Simulation summary

Calculations on a tantalum atom occupying a tungsten lattice site in WMo3N4 (space group P-3m1) (1 in 4) with PBE yield a density of states within about 0.4 eV of the Fermi level of 0.400 states/eV per atom. Calculations on MoGeSi (space group I4mm) with PW91 yield a density of states within about 0.4 eV of the Fermi level of 0.194 states/eV per atom. Calculations on a neutral missing gallium atom in GaAlPSb (space group R3m) (under -2.25% of biaxial strain in the (0001) plane (on the ordered crystal's own axes), 28-atom cell) with RPBE yield a density of states within about 0.4 eV of the Fermi level of 0.233 states/eV per atom. With PBEsol, we obtain for OsO3 (space group Pm-3m) (remark: doubtful) a density of states within about 0.4 eV of the Fermi level of 0.374 states/eV per atom. With PBE, we obtain for a neutral tellurium-on-platinum antisite defect in PtSeTe (space group P3m1) (27-atom cell) (remark: doubtful) a density of states within about 0.4 eV of the Fermi level of 0.355 states/eV per atom. With BLYP, we obtain for Heusler Ni2MnSn (space group Fm-3m) a density of states within about 0.4 eV of the Fermi level of 0.641 states/eV per atom, a spin polarisation near the Fermi level of -26.74 % and a largest spin moment on one atom of 3.547 μB. With PBE+D3(BJ), we obtain for a neutral missing sulfur atom (next to 3 V) in WVS4 (space group P-6m2) (24-atom cell) a density of states within about 0.4 eV of the Fermi level of 0.246 states/eV per atom. Calculations on a zirconium atom occupying a scandium lattice site in rock salt scandium monophosphide (25% Zr) with LDA yield a density of states within about 0.4 eV of the Fermi level of 0.223 states/eV per atom. With r2SCAN, we obtain for Mo3Co3Ge2Si2 (space group Pm) a density of states within about 0.4 eV of the Fermi level of 0.809 states/eV per atom. Calculations on Sn2SbGaTe5 (space group P3m1) with optB86b-vdW yield a density of states within about 0.4 eV of the Fermi level of 0.423 states/eV per atom. With PBE, we obtain for a carbon atom occupying a nitrogen lattice site in Ca2N (calcium subnitride) (space group R-3m) (25% C) a density of states within about 0.4 eV of the Fermi level of 0.417 states/eV per atom. With revPBE, we obtain for a bismuth atom occupying a silicon lattice site in WSiC2 (space group P63mc) (25% Bi) a density of states within about 0.4 eV of the Fermi level of 0.339 states/eV per atom. With PW91, we obtain for PdSe2 (palladium diselenide) (space group Pa-3) a density of states within about 0.4 eV of the Fermi level of 0.556 states/eV per atom. Calculations on B substituting for C (site 1 of 2) in Nb3W2C2N3 (space group P3m1) (25% B) with r2SCAN yield a density of states within about 0.4 eV of the Fermi level of 0.223 states/eV per atom. With r2SCAN, we obtain for a gold atom occupying an aluminum lattice site in HfAl2 (space group Fd-3m) (3.12% Au) a density of states within about 0.4 eV of the Fermi level of 0.328 states/eV per atom. With r2SCAN, we obtain for Ti2NbVO8 (space group P1) a density of states within about 0.4 eV of the Fermi level of 0.233 states/eV per atom, a spin polarisation near the Fermi level of 70.76 % and a largest spin moment on one atom of 1.332 μB.